r2SCAN meta-GGA gives an In atom (bonded to 6 O at 2.03 to 2.34 Å) in amorphous phase of InGaZnO4 (3 K/ps quench) (defect-free, quenched sample 4) (remark: such values missed their lab check, which had only other elements; a learned potential made the glass) a QCC C_Q for In-115 of -358 MHz and a quadrupole asymmetry parameter η of 0.33.